Simulation summary

[r2SCAN meta-GGA] P21/c HfO₂ with 3.12% of the cations replaced by Al and 3.12% by V, stress-free, one quasi-random Hf30AlVO64 cell: direction-averaged clamped-strain static permittivity = 18.9, minimum principal value of the static relative permittivity tensor at fixed strain = 15.4, middle principal static relative permittivity at fixed strain = 19.7, largest principal static relative permittivity ε^S = 21.7
[DFT (PBEsol)] tetragonal (P42/nmc) ZrO₂ doped with 6.25 at.% Ge (cation basis), clamped to the polar phase's (111) plane at -3% biaxial strain, in its own lowest orientation, one quasi-random Zr30Ge2O64 cell (remark: the same calculation in r2SCAN+rVV10 missed its lab check; the tetragonal cell is distorted, and is tetragonal only on average): direction-averaged clamped-strain static permittivity = 29.4, clamped out-of-plane static dielectric constant, with the fourfold axis tilted about 55° from the normal = 30.4, minimum principal value of the static relative permittivity tensor at fixed strain = 19.3, middle principal static relative permittivity at fixed strain = 33.5, largest principal static relative permittivity ε^S = 35.6
[DFT (PBEsol)] monoclinic ZrO₂, space group P21/c, doped with gallium (6.25% of cation sites) and containing 1.56% compensating oxygen vacancies, clamped to the polar phase's (111) plane at +3% biaxial strain, in its own lowest orientation, one quasi-random Zr30Ga2O63 cell (remark: not checked against measurements): direction-averaged clamped-strain static permittivity = 23.1, out-of-plane static permittivity at fixed strain, long axis about 55° and twofold axis about 55° from the film normal, with the normal inside the obtuse monoclinic angle = 22.4, mean electronic dielectric constant = 5.38, minimum principal value of the static relative permittivity tensor at fixed strain = 19.5, middle principal static relative permittivity at fixed strain = 23.1, largest principal static relative permittivity ε^S = 26.6
[r2SCAN+rVV10] monoclinic ZrO₂, space group P21/c, doped with yttrium (6.25% of cation sites) and containing 1.56% compensating oxygen vacancies, clamped to the polar phase's (001) plane at -3% biaxial strain, in its own lowest orientation, one quasi-random Zr30Y2O63 cell (remark: not checked against measurements): direction-averaged clamped-strain static permittivity = 18.5, static permittivity normal to the film at fixed strain, with its long axis along the film's normal and its twofold axis in the film's plane = 16.1, mean electronic dielectric constant = 4.80, minimum principal value of the static relative permittivity tensor at fixed strain = 15.9, middle principal static relative permittivity at fixed strain = 19.1, largest principal static relative permittivity ε^S = 20.5
[DFT-LDA] polar orthorhombic HfO₂ (space group 29) with cation-site Sr at 3.12% and compensating O vacancies on 1.56% of the O sublattice, (111) film at +2% biaxial strain, one quasi-random Hf31SrO63 cell (remark: not checked against measurements): direction-averaged clamped-strain static permittivity = 23.2, out-of-plane static dielectric constant at fixed strain = 22.1, mean electronic dielectric constant = 5.09, static dielectric constant along the long a axis at fixed strain = 20.6, ε22(0), electronic plus ionic, at fixed strain = 25.1, static k value along the polar c axis at fixed strain = 24.1
[r2SCAN+rVV10] (Ga, Nb)-codoped t-ZrO₂ (P42/nmc) with dopants on 6.25% and 6.25% of cation sites, respectively, stress-free, one quasi-random Zr28Ga2Nb2O64 cell (remark: this method missed its lab check; the cell is held, and may deform if free): direction-averaged clamped-strain static permittivity = 56.5, minimum principal value of the static relative permittivity tensor at fixed strain = 17.9, middle principal static relative permittivity at fixed strain = 70.8, largest principal static relative permittivity ε^S = 80.8
[r2SCAN meta-GGA] Al,Si-codoped t-Hf₀.₅Zr₀.₅O₂ (P42/nmc) with 6.25% Al and 3.12% Si on the cation sublattice and 1.56% of O sites vacant for charge compensation, stress-free, one quasi-random Zr15Hf14Al2SiO63 cell (remark: the same calculation in r2SCAN+rVV10 missed its lab check; the tetragonal cell is distorted, and is tetragonal only on average): direction-averaged clamped-strain static permittivity = 31.4, minimum principal value of the static relative permittivity tensor at fixed strain = 19.8, middle principal static relative permittivity at fixed strain = 34.5, largest principal static relative permittivity ε^S = 39.7
[DFT-LDA] RP-type layered perovskite Sr₃Ti₂O₇, (001) film clamped to the lattice of SrRuO3, space group I4/mmm, the ideal Ruddlesden-Popper cell's axes a ≤ b, single domain at 0 K and fixed strain (remark: the same calculation in r2SCAN+rVV10 missed its lab check): average total (electronic + ionic) dielectric constant = 116, out-of-plane static dielectric constant = 26.1, static κ along the a axis = 161, b-axis static k value = 161, static permittivity parallel to the c axis = 26.1
[HSE06 hybrid DFT] polar orthorhombic (Pca21) Hf0.25Zr0.75O2 with uncompensated vacancies on 1.56% of the O sites, stress-free, one quasi-random Zr24Hf8O63 cell (remark: not checked against measurements): direction-averaged clamped-strain static permittivity = 23.7, mean electronic dielectric constant = 4.80, static dielectric constant along the long a axis at fixed strain = 20.4, ε22(0), electronic plus ionic, at fixed strain = 25.5, static k value along the polar c axis at fixed strain = 25.1
[DFT (PBEsol)] t-phase Hf₀.₅Zr₀.₅O₂ (P42/nmc) with 6.25% La (cation-site basis) and 1.56% compensating O vacancies (O-site basis), clamped to the polar phase's (111) plane at +1% biaxial strain, in its own lowest orientation, one quasi-random Hf15Zr15La2O63 cell (remark: the same calculation in r2SCAN+rVV10 missed its lab check; the tetragonal cell is distorted, and is tetragonal only on average): direction-averaged clamped-strain static permittivity = 36.2, clamped out-of-plane static dielectric constant, with the fourfold axis tilted about 55° from the normal = 29.8, minimum principal value of the static relative permittivity tensor at fixed strain = 22.4, middle principal static relative permittivity at fixed strain = 35.6, largest principal static relative permittivity ε^S = 50.7
[r2SCAN+rVV10 with PBEsol's Born charges and ε∞] Ca-substituted perovskite SrTiO₃ (4 Ca on Sr sites per 8 formula units), one quasi-random cell, (001) film clamped to the lattice of SrMoO3, space group Pm, pseudocubic axes a ≤ b, single domain at 0 K and fixed strain (remark: this method missed its lab check; the perovskite cell's tilts and polarity may come from its cation order; for one orientation of the dopants; the cell is polar, so this may be a frozen ferroelectric's response; omits the quantum motion that keeps real SrTiO3 non-polar): average total (electronic + ionic) dielectric constant = 52.6, out-of-plane static dielectric constant = 55.9, static κ along the a axis = 31.3, b-axis static k value = 70.6, static permittivity parallel to the c axis = 55.9
[DFT-LDA] monoclinic (P21/c) Hf0.5Zr0.5O2 with Sb on 12.5% of the cation sites and compensating vacancies on 3.12% of the O sites, stress-free, one quasi-random Hf14Zr14Sb4O62 cell: direction-averaged clamped-strain static permittivity = 20.8, minimum principal value of the static relative permittivity tensor at fixed strain = 17.3, middle principal static relative permittivity at fixed strain = 21.2, largest principal static relative permittivity ε^S = 24.0